With r2SCAN, we obtain for CaZn2N2 (space group P-3m1) a density of 5.39 g/cm³, an energy above competing phases of -95 meV/atom and a cohesive energy of 3.47 eV/atom.
With r2SCAN, we obtain for ThPt<sub>2</sub> (space group I4/mmm) a density of 16.35 g/cm³, an energy above competing phases of -63 meV/atom, a cohesive energy of 7.09 eV/atom and a states at Fermi level of 0.29 per eV per atom.
With r2SCAN, we obtain for GdB2C2 (space group P4/mbm) a density of 6.44 g/cm³, an energy above competing phases of -69 meV/atom, a cohesive energy of 6.84 eV/atom and a states at Fermi level of 0.17 per eV per atom.
With r2SCAN+rVV10, we obtain for In<sub>2</sub>TeS<sub>2</sub> (space group I4<sub>1</sub>md) a density of 4.52 g/cm³, an energy above competing phases of 35 meV/atom and a cohesive energy of 3.41 eV/atom.
With r2SCAN, we obtain for half-Heusler HoPtSb a density of 11.40 g/cm³ and an energy above competing phases of -194 meV/atom.
Calculations on inverse Heusler Co2FeAl (space group F-43m) with r2SCAN yield a density of 7.19 g/cm³, an energy above competing phases of 222 meV/atom, a cohesive energy of 4.60 eV/atom and a states at Fermi level of 0.68 per eV per atom.
With r2SCAN, we obtain for Ba3Si4P6 (space group P21/m) a density of 3.72 g/cm³, an energy above competing phases of -2 meV/atom and a cohesive energy of 4.29 eV/atom.
Calculations on LiMgInO<sub>3</sub> (space group Imm2) with r2SCAN yield a density of 5.25 g/cm³, an energy above competing phases of 14 meV/atom and a cohesive energy of 4.65 eV/atom.
With r2SCAN, we obtain for Y<sub>3</sub>Au<sub>7</sub>Si<sub>4</sub> (space group C2/m) a density of 11.18 g/cm³, an energy above competing phases of 27 meV/atom, a cohesive energy of 4.56 eV/atom and a states at Fermi level of 0.28 per eV per atom.
Calculations on Ti<sub>5</sub>Mo<sub>3</sub> (space group Pmm2) with r2SCAN yield a density of 6.69 g/cm³, an energy above competing phases of 60 meV/atom, a cohesive energy of 5.07 eV/atom and a states at Fermi level of 1.42 per eV per atom.
Calculations on V<sub>4</sub>O<sub>9</sub> (space group Pnma) with r2SCAN yield a density of 3.85 g/cm³, an energy above competing phases of 7 meV/atom, a cohesive energy of 5.96 eV/atom and a states at Fermi level of 0.11 per eV per atom. In experiments on it, the density is 3.77 g/cm³ (orthorhombic, X-ray density).
Calculations on Sr2Au6Zn3 (space group R-3c) with r2SCAN yield a density of 11.45 g/cm³, an energy above competing phases of -29 meV/atom, a cohesive energy of 3.19 eV/atom and a states at Fermi level of 0.33 per eV per atom.